{"formula": "hydroxylated α-Al2O3(0001), with 15.3 bridging OH per nm²", "case": "one impact of a neutral 50 eV Ar atom, incident along the normal, on a line that passes 1.44 Å from H 0.8 Å above the top and 0.95 Å from O at the top, slab at 0 K", "xc": "r2SCAN molecular dynamics", "remark": "the total energy wasn't well conserved; one trajectory, not a mean", "peak recoil kinetic energy of any single Al atom in the slab [eV]": 3.69, "peak recoil kinetic energy of any single O atom in the slab [eV]": 9.78, "peak recoil kinetic energy of any single H atom in the slab [eV]": 1.28}